First-principles data

Task: estimate the r2SCAN meta-GGA result for CaLaZnSbO6 in Cm.
Answer: elastic Debye temperature 428.4 K

Task: estimate the DFT (PBEsol) result for Al3RhGa2 in Immm.
Answer: elastic Debye temperature 361.9 K

Task: estimate the HSE06 hybrid DFT result for HfPtAu2 in P4/mmm.
Answer: elastic Debye temperature 74.16 K

Task: estimate the DFT (PBEsol) result for PbSn3Se2S2 in Cmmm.
Answer: elastic Debye temperature 252.0 K

Q: What does DFT (PBEsol) give for K2Pd2PtTe4 in C2/m?
A: The elastic Debye temperature is 100.3 K.

Task: estimate the DFT (PBEsol) result for Ga2TaBiO8 in Cmmm.
Answer: elastic Debye temperature 492.8 K

Task: estimate the PET-OMat-S (machine-learned potential) result for CsCP in R3m.
Answer: elastic Debye temperature 99.97 K

Task: estimate the PET-OMat-S (machine-learned potential) result for Sc2NbVO7 in Cm.
Answer: elastic Debye temperature 461.0 K

Q: What does MACE-MPA-0 (machine-learned potential) give for Cr2MoCo in Fm-3m?
A: The elastic Debye temperature is 472.7 K.

Task: estimate the PET-OMat-S (machine-learned potential) result for WRhO4 in Cmmm (remark: doubtful: it relaxed to a cell whose proportions differ from the given one's by over 8%).
Answer: elastic Debye temperature 486.3 K

Q: What does DFT (PBEsol) give for RbLiMgTe2 in I-4m2?
A: The elastic Debye temperature is 170.7 K.

Task: estimate the DFT (PBEsol) result for Hf5TiSn2 in I4/mmm.
Answer: elastic Debye temperature 248.8 K

Q: What does DFT (PBEsol) give for Rb2CdBr4 in I4/mmm?
A: The elastic Debye temperature is 131.4 K.

Task: estimate the PET-OMAD-S (machine-learned potential) result for ordered In0.4Ga0.4Al0.2Sb in Imm2.
Answer: elastic Debye temperature 216.9 K

Q: What does PET-OMAD-S (machine-learned potential) give for MgSe in Cmc21?
A: The elastic Debye temperature is 210.4 K.

Task: estimate the DFT (PBEsol) result for Mo3Ag2Cu3 in Amm2.
Answer: elastic Debye temperature 244.0 K